First-principles data

AlMnCl<sub>6</sub> (#5) by r2SCAN+U+rVV10 -> T<sub>Curie</sub> 11 K, molecular-field ordering temperature 15 K, Curie–Weiss temperature 15 K, magnon bandwidth 3.1 meV, spin wave stiffness D 13 meV Å², exchange stiffness constant A<sub>ex</sub> 0.12 pJ/m